- Ga3In2P4As (100) (Imm2, No. 44), thickness t = 6.0 Å: r²SCAN EA 4.8 eV
- Al2GaPdRh2Hf3 (Cm, No. 8): HSE06 electronic DOS in a window of about ±0.4 eV centered on the Fermi energy 0.280 states/eV per atom
- Pd2GeSi (110) (P4mm, No. 99), thickness t = 9.6 Å: HSE06 (remark: doubtful) WF 4.7 eV
- Mo2S3Se (Pmc2_1, No. 26), free-standing 2D crystal, 2L: LDA (remark: doubtful) EA 4.8 eV
- CsIF6 (11-20) (R-3, No. 148), thickness t = 12.2 Å: r²SCAN theoretical bandgap 4.4 eV
- CuC4N2H4Cl2, neutral C_N in a sheet, 26 atoms per supercell: TASK cell spin magnetic moment 1 μB, largest atomic spin magnetic moment 0.572 μB
- Bi2Sr5O2 (P4/mmm, No. 123), Sc_Sr (12-fold site), 1/20 substitution: r²SCAN+rVV10 (remark: doubtful: the moment doesn't fit the electron count, so bands are partly filled on this k-mesh) cell spin magnetic moment 0.750 μB, largest atomic spin magnetic moment 0.239 μB
- SnY5S4 (I4/m, No. 87): PBEsol bulk modulus K 88 GPa
- hcp Ba (P63/mmc): LDA electronic DOS in a window of about ±0.2 eV centered on the Fermi energy 1.422 states/eV per atom, average v_F 3.002 10⁵ m/s
- AlYMgGe2 (P3m1, No. 156), Cu_Ge (next to 1 Al, 3 Mg and 3 Y), 1/12 substitution: r²SCAN electronic DOS in a window of about ±0.4 eV centered on the Fermi energy 0.236 states/eV per atom
- L12 Rh3Ti: optPBE-vdW electronic DOS in a window of about ±0.4 eV centered on the Fermi energy 0.911 states/eV per atom
- Ga2AgSc2 (100) (P4/mbm, No. 127), thickness t = 10.1 Å: LDA WF 3.9 eV
- Mg3SSe2 (010) (Cc, No. 9), thickness t = 6.2 Å: r²SCAN+rVV10 EA 2.9 eV
- CoCrV4 (110) (P4/mmm, No. 123), thickness t = 4.1 Å: PBEsol theoretical bandgap 0.0 eV
- InCa3N3 (0001) (P6_3/m, No. 176), thickness t = 12.5 Å: r²SCAN+SOC IP 4.1 eV
- hexagonal close-packed Ti, Ga_Ti, 3.12% Ga substitution: PBEsol electronic DOS in a window of about ±0.4 eV centered on the Fermi energy 1.245 states/eV per atom
- Ni4Zr3Si2Ge2 (Cm, No. 8): SG4 volume 14 Å³ per atom
- Sn2Ti3Zr3 (Pm, No. 6): BEEF-vdW ΔE_f -0.3 eV atom⁻¹
- Tl2ScRbI6 (R3, No. 146), neutral Sc_Tl (site 2 of 2), 30 atoms per supercell: PBEsol theoretical widest DOS gap near the Fermi level E_F 1.918 eV, theoretical gap between the highest occupied and lowest unoccupied levels 0.000 eV
- Zr4HfC4N (001) (I4/mmm, No. 139), thickness t = 11.6 Å: r²SCAN mean distance to the closest neighbouring atom 2.295 angstrom, slab thickness d between the centres of the outermost atoms 9.246 angstrom, minimum atomic pair distance r_min 2.276 angstrom
- Ni5GaSe8 (I-4m2), P substituting for Se (next to 1 Ga and 3 Ni), 1 in 16: r²SCAN substitutional energy 0.3 eV
- Ga3InN2As2 (Pm, No. 6), neutral As_i, 32 atoms per supercell: r²SCAN electronic DOS in a window of about ±0.4 eV centered on the Fermi energy 0.145 states/eV per atom
- Hf2S3Se (Pm), neutral Se interstitial, 24-atom cell: r²SCAN+D3(BJ) largest displacement of a host atom 1.166 angstrom
- Au4NiY5 (101) (P4/mmm, No. 123), thickness t = 6.9 Å: AM05 electronic DOS in a window of about ±0.2 eV centered on the Fermi energy 0.749 states/eV per atom
- AlIr2TaSr (I-4m2, No. 119), Zn_Al, 1/5 substitution: HSE06 electronic DOS in a window of about ±0.4 eV centered on the Fermi energy 0.509 states/eV per atom
- YCuAl (P-62m), neutral Cu vacancy (next to 3 Al and 6 Y), 27-atom cell: r²SCAN electronic DOS in a window of about ±0.4 eV centered on the Fermi energy 0.549 states/eV per atom
- IrSrBN (100) (P4/nmm, No. 129), thickness t = 13.1 Å: MACE-MPA-0 (machine-learned potential) surface energy γ 1.4 J m-2
- PdMn2Hf3 (101) (P4/mmm, No. 123), thickness t = 9.0 Å: AM05 electronic DOS in a window of about ±0.2 eV centered on the Fermi energy 0.841 states/eV per atom, degree of spin polarisation around E_F -18.69 %, largest atomic spin magnetic moment 4.035 μB
- AlGaSb2 (100) (Pmn2_1, No. 31), thickness t = 17.3 Å: HSE06 surface energy γ 0.5 J m-2
- Ba2TeH2 (I4/mmm): HSE06 theoretical minimum direct band gap 2.452 eV
- PtCs2H4 (P4_2/mnm, No. 136): HSE06 ΔE_f -0.5 eV atom⁻¹
- Sr3BeN2O (P4/mmm), (110) surface, 7.9 Å film: MACE-MPA-0 (machine-learned potential) surface energy γ 0.6 J m-2